According to HSE06, a V_N carrying 2 extra H atoms near the Al2O3/GaN(0001) heterointerface (Al2O3/GaN interface 2, nitrogen-polar (000-1) orientation of the GaN, 0.9 Å into the GaN) (remark: one site in one model; the passivant doesn't stay bonded at the defect; includes a wider rearrangement of the stack; the defect moves or rebonds away from this site; an unsure charge correction; this method missed its lab check) has a transition level above valence band of GaN (+5/+3) of 0.76 eV.

At the PBE0-D3(BJ)//ωB97X-D3(BJ) level, the Cr(C6H6)(CO)2⁺ + CO + 2e⁻ channel in electron ionization of gas-phase Cr(C6H6)(CO)3 (remark: not checked against measurements; the double hybrid and the other functionals disagree) shows a thermochemical threshold energy at 0 K of 8.15 eV.

At the PBEsol level, Co randomly substituted for Cu in Cu (space group Fm-3m) (defect-to-lattice-site ratio 12.0:100, initial spin moments aligned parallel) (remark: from only two cells) shows a mean size of an atom's magnetic moment of 0.16 μB and a largest size of an atom's magnetic moment of 1.53 μB.

At the r2SCAN level, interstitial vanadium diffusion in cubic In2O3 (path: the lowest for long-range travel, charge +3) (remark: the supercell may bias an open shell's anisotropy; a doubtful electronic state; it may have changed its form; not checked against measurements) shows a migration barrier at a hydrostatic volume change of -1.5% of 1.701 eV, a migration barrier at -2% biaxial strain in the (001) plane in the most favourable orientation of 1.463 eV and a migration barrier at -1% strain under uniaxial stress along [110] in the most favourable orientation of 1.462 eV.

According to harmonic transition-state theory on r2SCAN+rVV10//rev-vdW-DF2, the reaction acac* + N2H4* → Hacac* + NH2NH* on Rh(100) (Hacac: acetylacetone (enol), acac: acetylacetonate) (remark: the same calculation in rev-vdW-DF2 missed its lab check on barriers) has a log10 of the backward rate constant in s⁻¹ (300 °C, per site at unit coverages) of 5.8.

According to r2SCAN on r2SCAN+rVV10 geometries, a surface Ta atom (bonded to H and 10 Ta, and to Si of the adsorbate; level with the adsorbate-free surface's top heavy atom; one of 3 alike) beside reacted SiH4 (split into SiH (on Ta) and 3 × H (on Ta)) on pristine tantalum (110) substrate (at a coverage of 0.81/nm²) (remark: other products may be lower) has a Bader charge of Ta (ground state) of 0.26 e, a Bader charge of Ta (with the core hole, counting its charge) of -0.52 e and a range of the initial-state Ta 4f7/2 shifts over the like atoms (highest less lowest) of 0.29 eV.

According to G0W0@ωB97X-D3(BJ)//ωB97X-D3(BJ), gaseous ZrCpBr3 (name: tribromo(cyclopentadienyl)zirconium) (remark: not checked against measurements) has a binding energy of occupied level 7 (counted from the highest, with levels of like energy grouped) of 11.8 eV, a binding energy of occupied level 8 (counted from the highest, with levels of like energy grouped) of 14.2 eV, a binding energy of occupied level 9 (counted from the highest, with levels of like energy grouped) of 14.4 eV, a binding energy of occupied level 10 (counted from the highest, with levels of like energy grouped) of 14.8 eV, a binding energy of occupied level 11 (counted from the highest, with levels of like energy grouped) of 18.5 eV and a binding energy of occupied level 12 (counted from the highest, with levels of like energy grouped) of 19.0 eV.

At the ωB97M-V//ωB97X-D3(BJ) level, the gas-phase ion-pair formation e⁻ + Sc(NMe2)2(OH) → Sc(NMe2)(OH)⁺ + NMe2⁻ + e⁻ (remark: not checked against measurements) shows a thermochemical threshold energy at 0 K of 8.78 eV.

According to HISS, a Ti substitutional on B (Ti_B) in zinc-blende AsB (M_tot = 0 μ_B at q = +1, M_tot = 1 μ_B at q = 0, metastable state at q = 0) (remark: it has rearranged away from the named sites; this method missed its lab check) has a transition level above valence band (+1/0) of 0.78 eV and a transition level below conduction band (+1/0) of 1.37 eV.

According to r2SCAN ΔSCF on r2SCAN+rVV10 geometries, an N atom (in C2H7NOSb; bonded to 2 C and Sb; accepting an H bond from O) of the adsorbed product of the step O-Sb(NMe2)2* + H2O → O-Sb(NMe2)(OH)* + HNMe2 (earlier: Sb(NMe2)3 binds at O-H and loses NMe2 as HNMe2) on (101) surface of α-cristobalite SiO2 with a single-silanol density of 4.9 nm⁻² (at a coverage of 0.61/nm²) (remark: its lab check passed, but had no case like this; the product may have lower forms; less sure, as electrons probably drifted into a level that the hole pulls down) has a core-level N 1s binding energy (from the vacuum level of the adsorbate-free surface, calibrated to one measured line) of 404.58 eV.

At the r2SCAN on HSE06 geometries level, the complex formed by an Al substitutional on Hf and a Sn substitutional on Hf (Al_Hf–Sn_Hf) in monoclinic HfO2 (space group P21/c) (charge 0, spin 1/2, about C1 symmetry, nucleus: O with 1 Al at 2.11 Å, 1 Hf at 2.28 Å and 1 Sn at 2.28 Å, with the most spin) (remark: a lower, rearranged state exists) shows a quadrupole coupling eQVzz/h of ¹⁷O of -12.3 MHz and a net spin on the atom (in its Voronoi cell) of 0.786 electrons.

At the r2SCAN on HSE06 geometries level, the complex formed by an Al substitutional on Si and a B substitutional on Si (Al_Si–B_Si) in sinoite (N2OSi2) (charge +1, spin 3/2, about C1 symmetry, nucleus: N with 1 B at 1.66 Å and 2 Si at 1.81 to 1.82 Å, 2.58 Å from the atom with the most spin) (remark: in a test radical the isotropic part was over 25% off the all-electron value) shows an isotropic ¹⁴N hyperfine coupling a of 16.3 MHz and an axial ¹⁴N hyperfine coupling b (A∥ = a + 2b) of 11.0 MHz.

According to DD-r2SCAN, the complex formed by a N substitutional on O and a Zn antisite on the Ga site (N_O–Zn_Ga) in GaInO4Zn (space group P2/m) (ordered cation arrangement, at the O site with 2 Ga and 2 Zn nearest neighbours, mean distance 1.99 Å, net magnetization 2 μB in charge state 0 and 1 μB in charge state -1, metastable structure in charge state -1) (remark: one charge is never the lowest (negative U); the pair isn't bound at some charges; such values missed their lab check) has a vertical emission energy if radiative (electron capture at charge 0) of 1.26 eV, a vertical photoionization energy (electron release from charge -1) of 3.06 eV, a vertical emission energy if radiative (hole capture at charge -1) of 1.02 eV and a vertical photoionization energy (hole release from charge 0) of 2.82 eV.

According to r2SCAN, an O atom (bonded to 2 Ga and 1 Zn; 2.82 Å from the defect) at interstitial H (charge -1; as H on metal; nearest metals Ga at 1.7 Å, Zn at 1.7 Å, Ga at 2.6 Å, Zn at 2.9 Å and Zn at 3.3 Å) in amorphous Ga-Zn-O with Ga:Zn = 1:2 (remark: not checked against measurements; a learned potential made the glass; usually not the lowest form at this charge; without the cell's charged background, about 0.2 eV higher per unit of positive charge; with the core hole its sign may differ) has an initial-state O 1s binding-energy shift (relative to its element's mean in the defect-free film) of -0.07 eV and an initial-state O 1s binding-energy shift (relative to the same atom without the defect) of 0.07 eV.

According to HSE06 on r2SCAN geometries, a Ga atom (neighbours O at 1.93, 1.94, 1.95 and 2.09 Å; nearest metal Ga at 2.97 Å; 1.82 Å from the defect) with the most spin in its sphere at an O vacancy holding one H (charge 0; as H on metal; the missing O was bonded to 3 Ga; nearest metals Ga at 1.6 Å, Ga at 1.8 Å, Ga at 2.3 Å, Ga at 3.3 Å and Ga at 3.7 Å) in a-Ga2O3 (remark: a learned potential made the glass; this form is never the stable one in HSE06) has a net s spin on the atom (in its PAW sphere) of 0.152 electrons, a net p spin on the atom (in its PAW sphere) of 0.096 electrons and a net d spin on the atom (in its PAW sphere) of 0.010 electrons.

According to ωB97X-D3(BJ), gas-phase silyl group transfer between HfCl4 and SiH2Cl2 producing Hf(SiHCl2)Cl3 and HCl (remark: an atom bridges the metal and another atom in the product) has a Hf-Si distance (new bond in the first product) of 2.65 Å, a Hf-Si Mayer bond order (new bond in the first product) of 0.78 and a Hirshfeld charge on the Hf in the first product of 0.53 e.

At the optB86b-vdW on r2SCAN geometries level, Ti diffusing by the vacancy mechanism in CZr (space group Fm-3m) (on the Zr sublattice, in a pair with one Zr vacancy) (remark: not checked against measurements) shows a solute-vacancy binding energy (positive if they attract) of 0.59 eV.

At the PBEsol on HSE06 geometries level, W on Hf's site next to a vacancy of O in HfZrO4 (space group Pc) (polar orthorhombic phase, Hf and Zr in alternate (001) planes, charge +3, spin 1/2, on the O site with 2 Hf and 2 Zr at a mean 2.19 Å, about C1 symmetry) shows a net spin on all the Hf atoms of 0.02 electrons, a net spin on all the O atoms of 0.27 electrons, a net spin on all the W atoms of 0.63 electrons and a net spin on all the Zr atoms of 0.08 electrons.

According to LDA, polar orthorhombic (Pca21) HfO2 with Y on 6.25% of the cation sites and compensating vacancies on 1.56% of the O sites ((111) film at +2% biaxial strain, one quasi-random Hf30Y2O63 cell, uniform polarization reversal through the tetragonal structure) (remark: the same calculation in r2SCAN+rVV10 missed its lab check; the tetragonal structure is distorted; real films switch at far lower fields) has an intrinsic coercive field from the path's steepest slope (forward) of 11.6 MV/cm and an intrinsic coercive field from the path's steepest slope (backward) of 9.8 MV/cm.

According to harmonic transition-state theory on RPBE//rev-vdW-DF2, the reaction cod* → cyclo[CH2CH2CHCHCH2CHCHCH]* + H* on Ir(100) (cod: 1,5-cyclooctadiene) has a log10 of the forward rate constant in s⁻¹ (200 °C) of 8.6, a log10 of the forward rate constant in s⁻¹ (300 °C) of 9.3, a log10 of the forward rate constant in s⁻¹ (400 °C) of 9.8, a log10 of the backward rate constant in s⁻¹ (300 °C, per site at unit coverages) of 3.7 and a log10 of the reaction probability per collision from the gas (300 °C) of -2.4.

At the RPBE//r2SCAN+rVV10 level, the etch step (*Ge)2GeBr2 + F(g) → (*Ge)GeBr2F + *Ge• (F• breaking the Ge-Ge back bond; once the site has reacted with 1 Br2) on Ge(100)-(2×1) surface with every surface dimer terminated by one Br per atom (1.28 nm² surface cell) (remark: not checked against measurements; includes the strain of a crowded layer; its electronic state is in doubt; one ligand starts as a bridge to another atom; other bonds change too) shows a reaction energy (from the separated reactants to the product) of -4.03 eV.

At the harmonic transition-state theory on RPBE//rev-vdW-DF2 level, H2O* → OH* + H* on Mo(321) already carrying 2.7 × 10¹⁴ CH2CHCH2/cm² (surface cell area 1.11 nm²) shows a log10 of the backward rate constant in s⁻¹ (300 °C, per site at unit coverages) of -1.8.

According to PBEsol on r2SCAN geometries, the recoil ejection of Al from the surface of O-modified Al(110) (1.1 O nm⁻² added to the bare surface) (Al pushed directly away from the surface along its normal, 6 Al-Al and 1 Al-O bonds holding it, 0.43 Å beneath the uppermost atom, 0.90 nm² cell at 0 K) (remark: the same calculation in r2SCAN missed its lab check on differences between elements' cohesive energies) has a frozen-atom removal energy (to take neutral Al far away with every atom frozen) of 4.81 eV.

According to r2SCAN, an O atom (bonded to 3 Ga and 1 Zn; to 2 Ga and 1 Zn without the defect; 3.05 Å from the defect) at an O vacancy (charge 0; the missing O was bonded to 2 Ga and 1 Zn; nearest metals Ga at 1.4 Å, Zn at 1.7 Å, Ga at 1.8 Å, Zn at 3.3 Å and Ga at 3.5 Å) in amorphous Ga-Zn-O with Ga:Zn = 2:1 (remark: not checked against measurements; a learned potential made the glass; with the core hole its sign may differ) has an initial-state O 1s binding-energy shift (relative to its element's mean in the defect-free film) of -0.14 eV and an initial-state O 1s binding-energy shift (relative to the same atom without the defect) of 0.00 eV.